Computed values

Calculations on 27R-SiC (+3% [1-100] uniaxial strain) with r2SCAN yield a calculated band-gap energy of 2.16 eV. As measured, unstrained SiC (4H, P63mc) has a band gap of 3.26 eV (below 5 K).
Calculations on LuInW2O8 (P-3m1) with HSE12s yield a calculated band-gap energy of 5.23 eV.
With PBEsol, we obtain for Rh5Co (P4/mmm) a calculated band-gap energy of 0.00 eV.
Calculations on Ti2W (I4/mmm) (-3% equibiaxial strain in (001)) with HISS yield a calculated band-gap energy of 0.00 eV.
Calculations on Cs2Y2S3Te (P3m1) (-3% equibiaxial strain in (0001)) with TASK yield a calculated band-gap energy of 1.70 eV.
With SOGGA11-X, we obtain for Ag2TeI4 (I4/m) (-1.6% equibiaxial strain in (100)) a calculated band-gap energy of 4.00 eV.
With optB88-vdW, we obtain for SrAu4Sb (F-43m) a calculated band-gap energy of 0.00 eV.
With HSE06, we obtain for Si2Al3 (R-3m) a calculated band-gap energy of 0.00 eV.
With optPBE-vdW, we obtain for GaAl4As3Bi2 (R3m) (in the GaAl4As3Sb2 lattice) a calculated band-gap energy of 0.00 eV.
With AM05, we obtain for TiRh2Sn (I4/mmm) a calculated band-gap energy of 0.00 eV.
With PBE0, we obtain for KGaAsH (P3m1) a calculated band-gap energy of 2.54 eV.
With M06-2X, we obtain for InGaAl2P3Sb (Cm) a calculated band-gap energy of 3.64 eV.
With HSE06, we obtain for cubic AlSb (+1% [110] uniaxial strain) a calculated band-gap energy of 1.71 eV. When unstrained AlSb (zincblende, F-43m) is measured, the band gap is 1.6 eV (0 K).
With sX-LDA, we obtain for Ag2HgGeSe2Te2 (Fmm2) (-3% [100] uniaxial strain) a calculated band-gap energy of 0.00 eV.
Calculations on BeAgAuGeO4 (I-4) with r2SCAN (remark: doubtful: the gap is so narrow that the bands may be crossed or inverted) yield a calculated band-gap energy of 0.07 eV.
Calculations on In2Te5(I) with r2SCAN+D3(BJ) yield a calculated band-gap energy of 1.09 eV.